First-principles data

When a surface Ta atom (bonded to 5 N, and to O of the adsorbate; 0.6 Å below the adsorbate-free surface's top heavy atom) beside reacted acetic acid (split into C2H3O (on Ta) and OH (on Ta)) on structurally distorted (100)-oriented cubic TaN with a bare surface (at a coverage of 0.65/nm²) is calculated with r2SCAN ΔSCF on r2SCAN+rVV10 geometries (remark: its lab check passed, but had no case like this; the thin slab distorts; the surface is metastable, as it has a lower form; the slab is probably too thin, so it may be 0.4 eV off; other products may be lower), the core-level Ta 4f7/2 binding-energy shift (relative to the substrate's own line) is -0.14 eV, the initial-state part of the Ta 4f7/2 shift (relative to the substrate's own line) is -0.19 eV and the final-state (screening) part of the Ta 4f7/2 shift (relative to the substrate's own line) is 0.05 eV.